Calculations on Al₂InN₅Sc₂ (space group C2/m, monoclinic) with r2SCAN meta-GGA yield a minimum distance from N to its nearest neighbors of 2.041 Å and a longest N–neighbour distance in the first coordination sphere of 2.373 Å. With r2SCAN meta-GGA, we obtain for gamma-NOTa a minimum distance from N to its nearest neighbors of 1.910 Å and a longest N–neighbour distance in the first coordination sphere of 2.209 Å. With r2SCAN meta-GGA, we obtain for AsNSr₆ (space group C2/m, monoclinic) a minimum distance from N to its nearest neighbors of 2.660 Å and a longest N–neighbour distance in the first coordination sphere of 2.672 Å.